At the harmonic transition-state theory on rev-vdW-DF2 level, the reaction SiHN(CH3)2* → N(CH3)2* + SiH* on Si-terminated ZrSi2(021) (axes c < a < b) (remark: this method missed its lab check on barriers) shows a 200 °C forward rate constant, log10(k/s⁻¹) of 8.7, a 300 °C forward rate constant, log10(k/s⁻¹) of 9.3, a 400 °C forward rate constant, log10(k/s⁻¹) of 9.7 and a log10 of the reverse rate constant in s⁻¹ at 300 °C, per site at unit coverages of 3.1.
According to harmonic transition-state theory on r2SCAN+rVV10//rev-vdW-DF2, H scission step SiHOC(CH3)(CHC(CH3)(O))* → SiOC(CH3)(CHC(CH3)(O))* + H* on the (211) facet of Rh (remark: the same calculation in rev-vdW-DF2 missed its lab check on barriers; a bond is so stretched that an adsorbate may be little more than its pieces; the slab's lower magnetic state isn't used) has a 200 °C forward rate constant, log10(k/s⁻¹) of 12.8, a 300 °C forward rate constant, log10(k/s⁻¹) of 12.8 and a 400 °C forward rate constant, log10(k/s⁻¹) of 12.8.
At the harmonic transition-state theory on r2SCAN+rVV10//rev-vdW-DF2 level, the reaction SiCH3* + H* → CH4* + Si* on Si-terminated tetragonal MoSi2(112) (remark: the same calculation in rev-vdW-DF2 missed its lab check on barriers; the surface itself rearranges) shows a log₁₀(k1/s⁻¹), forward step, per site with θ = 1 for each adsorbed reactant, T = 200 °C of -11.9, a log₁₀(k1/s⁻¹), forward step, per site with θ = 1 for each adsorbed reactant, T = 300 °C of -7.5, a log₁₀(k1/s⁻¹), forward step, per site with θ = 1 for each adsorbed reactant, T = 400 °C of -4.4 and a log10 of the reverse rate constant in s⁻¹ at 300 °C, per site at unit coverages of -4.7.
At the harmonic transition-state theory on optB88-vdW//rev-vdW-DF2 level, *CH3NHC → *CH3NC + *H over W(110) (remark: the same calculation in rev-vdW-DF2 missed its lab check on barriers) shows a 200 °C forward rate constant, log10(k/s⁻¹) of 3.5, a 300 °C forward rate constant, log10(k/s⁻¹) of 5.3, a 400 °C forward rate constant, log10(k/s⁻¹) of 6.6 and a log10 of the reverse rate constant in s⁻¹ at 300 °C, per site at unit coverages of -1.2.
At the harmonic transition-state theory on rev-vdW-DF2 level, the reaction (EtCp)* + O* → cyclo[C(CHCH3)CHCHCHCH]* + OH* on Ni(111) (remark: this method missed its lab check on barriers; the barrier may be too low, as DFT didn't follow the whole path) shows a log₁₀(k1/s⁻¹), forward step, per site with θ = 1 for each adsorbed reactant, T = 200 °C of 3.8, a log₁₀(k1/s⁻¹), forward step, per site with θ = 1 for each adsorbed reactant, T = 300 °C of 5.4, a log₁₀(k1/s⁻¹), forward step, per site with θ = 1 for each adsorbed reactant, T = 400 °C of 6.5 and a log10 of the reverse rate constant in s⁻¹ at 300 °C, per site at unit coverages of 4.6.
At the harmonic transition-state theory on RPBE//rev-vdW-DF2 level, the reaction Cu(dmap)2* → Cu(CH3N(CH3)CH2CH(CH2)O)(dmap)* + H* on Al-terminated θ-CuAl2(001) precovered with 1.1 dmap per nm² (1.83 nm² cell, dmap: 1-dimethylamino-2-propoxide) (remark: the surface itself rearranges; may be too fast, as any rise to the separated fragments isn't counted) shows a 200 °C forward rate constant, log10(k/s⁻¹) of -5.4, a 300 °C forward rate constant, log10(k/s⁻¹) of -2.2, a 400 °C forward rate constant, log10(k/s⁻¹) of 0.0 and a log10 of the reactive sticking coefficient at 300 °C, neglecting site blocking by the layer of -7.3.
According to harmonic transition-state theory on r2SCAN+rVV10//rev-vdW-DF2, the reaction Ru(Me-amd)* → Ru* + Me-amd* on Ru/Si-terminated CsCl-type RuSi(110) (Me-amd: N,N'-dimethylacetamidinate) (remark: the same calculation in rev-vdW-DF2 missed its lab check on barriers) has a 200 °C forward rate constant, log10(k/s⁻¹) of 4.2, a 300 °C forward rate constant, log10(k/s⁻¹) of 5.4, a 400 °C forward rate constant, log10(k/s⁻¹) of 6.2 and a log10 of the reverse rate constant in s⁻¹ at 300 °C, per site at unit coverages of 7.8.
According to harmonic transition-state theory on optB88-vdW//rev-vdW-DF2, the reaction CH3O(a) → HCHO(a) + H(a) on δ-Ni2Si(100), Ni termination, b < a < c axis convention (remark: the same calculation in rev-vdW-DF2 missed its lab check on barriers) has a 200 °C forward rate constant, log10(k/s⁻¹) of 2.9, a 300 °C forward rate constant, log10(k/s⁻¹) of 4.7, a 400 °C forward rate constant, log10(k/s⁻¹) of 5.9 and a log10 of the reverse rate constant in s⁻¹ at 300 °C, per site at unit coverages of 9.9.